Simulation summary

| formula | space group | system | method | remark | result | expt. |
|---|---|---|---|---|---|---|
| tetragonal LiBGeO₄ | I-4 | (100) slab, 6.8 Å film | PBE | - | ionization potential (IP) 5.88 eV | - |
| rhombohedral Sb2Se3 | R-3m | sheet, 2 layers | PBE+D4 | - | EA 4.89 eV | Sb2Se3 (Pnma): electron affinity = 4.15 eV |
| tetragonal Mo₂Co₂Ni | I4/mmm | (110) slab, 7.4 Å film | PBEsol | - | average nearest-neighbor distance 2.408 angstrom; vertical distance between the film's topmost and bottommost nuclei 5.543 angstrom; minimum nearest-neighbour distance 2.357 angstrom | - |
| hcp copper | P6₃/mmc | (0001) slab, 10.3 Å film | PBE | doubtful: it includes the strain energy of another functional's geometry | surface formation energy 1.32 J/m² | Cu (fcc, Fm-3m): mean surface energy = 1.75 J/m² |
| orthorhombic HfVO₄ | Pmn2₁ | Sb_{V}, 1 in 4 | r2SCAN | - | lattice constant a 3.140 angstrom; b lattice parameter 9.349 angstrom; lattice parameter c 4.668 angstrom; average of the 6 shortest interatomic distances from the doping site 1.996 angstrom; relative change in volume per atom 2.415 % | - |
| wurtzite AlN | P63mc | neutral Al vacancy, 36-atom cell | r2SCAN | - | total spin moment m_s of the cell 3 μ_B | - |
| cubic Hf₃GeO₈ | P-43m | - | revPBE | - | theoretical max. energy gap near E_F 4.404 eV; theoretical HOMO-LUMO energy gap ΔE_HL 4.404 eV | - |
| rock salt sodium bromide | - | (110) slab, 12.6 Å film | PBEsol | - | surface formation energy 0.29 J/m² | NaBr (Fm-3m): surface energy = 0.178 J/m² ((001) face, extrapolated to 0 K, cleavage or contact angle) |
| trigonal Hg₂SSe | P3m1 | (11-20) slab, 6.4 Å film | PBE | doubtful: it includes the strain energy of another functional's geometry | surface formation energy 0.18 J/m² | - |
| orthorhombic MgNiF₄ | Cmmm | (100) slab, 9.9 Å film | PBE | - | EA 6.64 eV | - |
| MoNbN2 | P-6m2 | - | WC | doubtful | density of states N(E) averaged over approximately E_F ± 0.4 eV 0.472 states/eV per atom | - |
| orthorhombic RuV₂WO₁₀ | Pmn2₁ | - | r2SCAN | - | lattice constant a 5.471 angstrom; b lattice parameter 11.64 angstrom; lattice parameter c 6.788 angstrom; theoretical density 4.202 g/cm3; average nearest-neighbor distance 1.752 angstrom; average distance d_avg from Ru to the 4 nearest atoms 1.797 angstrom | - |
| BaSn₅ | - | (11-20) slab, about 8 Å thick, with Ge for the outermost Sn | LDA | - | work function Φ 3.86 eV | - |
| cubic YCu | Pm-3m | (110) slab, 9.7 Å film | PBE | - | density of states N(E) averaged over approximately E_F ± 0.2 eV 0.855 states/eV per atom | - |
| SrCaPt6O8 | Pm-3 | - | PBE | - | atomic volume 12.7 Å^3/atom | - |
| tetragonal yttrium vanadate | I4₁/amd | - | PBE0 | - | theoretical band gap 5.24 eV | band gap = 3.5 eV (host of activated phosphor) |